| Compound | Case | Functional | Remark | Result |
|---|---|---|---|---|
| adsorbate-free Ru(0001) | C atom (in C2H5Zn; bonded to 3 H and C) of the adsorbed product of the step ZnEt2 → ZnEt* + Et*, coverage 0.99 per nm² | PBEsol ΔSCF on r2SCAN+rVV10 geometries | not checked against measurements; the product may have lower forms; a charge-transfer final state, so the main line may lie higher | C 1s CLS (reference: C bonded to 3 H and C in gas-phase Et2Zn, work function φ of the adsorbate-free surface added) -1.13 eV |
| α-cristobalite SiO2(101) with 4.9 single silanols per nm² | C atom (in a molecule with no bond to the surface; bonded to 2 H, O and C) of intact adsorbed EtOH, coverage 0.61 per nm² | PBEsol ΔSCF on r2SCAN+rVV10 geometries | not checked against measurements | core-level C 1s binding-energy shift (relative to C bonded to 2 H, O and C in gaseous EtOH) 0.22 eV |
| a-Al2O3 with OH coverage of 7.2 nm⁻² | C atom (bonded to 3 H and C; 0.8 Å above the adsorbate-free surface's top heavy atom) of intact adsorbed acetylacetone (enol), coverage 0.90 per nm² | HSE06 ΔSCF on r2SCAN+rVV10 geometries | not checked against measurements; one small patch, and a learned potential made the glass; the surface is metastable, as it has a lower form | ΔEB(C 1s) relative to C bound to 3 H and C (non-H neighbor at 1.50 Å) in the free Hacac molecule 0.11 eV |
| Si(100)-(2×1), with one H on each dimer atom | C atom (in C8H11O2Si; bonded to 3 H and O; one of 2 alike) of the adsorbed product of the step Si-H* + SiPh(OMe)3 → Si-SiPh(OMe)2* + MeOH, coverage 0.85 per nm² | r2SCAN ΔSCF on r2SCAN+rVV10 geometries | not checked against measurements; the product may have lower forms | core-level C 1s binding-energy shift (relative to C bonded to 3 H and O in gaseous SiPh(OMe)3) -0.99 eV; initial-state part of the C 1s shift (relative to C bonded to 3 H and O in gaseous SiPh(OMe)3) 0.43 eV; final-state (screening) part of the C 1s shift (relative to C bonded to 3 H and O in gaseous SiPh(OMe)3) -1.42 eV |
| hydroxylated (-111) surface of monoclinic HfO2 with 2.3 terminal and 2.3 bridging OH groups per nm² | C atom (in C6H15HfN2; bonded to 2 H, N and C) of the adsorbed product of the step O-Hf(NEtMe)3* → O-Hf(NEtMe)(NMeCHMe)* + HNEtMe (earlier: Hf(NEtMe)4 binds at O-H and loses NEtMe as HNEtMe), coverage 0.76 per nm² | PBEsol ΔSCF on r2SCAN+rVV10 geometries | not checked against measurements; the product may have lower forms | carbon 1s core-electron binding energy shift (ΔCEBE) from C bonded to 2 H, N and C in gaseous tetrakis(ethylmethylamino)hafnium -0.13 eV |
| 0.5 ML O(3-fold hollow)/Mo(110)-(2×1) | C atom (bonded to 3 F and C; one of 2 alike) of intact adsorbed hexafluoroacetylacetone (enol), coverage 0.89 per nm² | RPBE ΔSCF on r2SCAN+rVV10 geometries | not checked against measurements; at best metastable, as a reacted form is lower | core-level C 1s binding-energy shift (relative to C bonded to 3 F and C in gaseous Hhfac, 1.34, 1.34, 1.34 and 1.52 Å from its heavy neighbours, after adding the adsorbate-free surface's work function) -2.35 eV |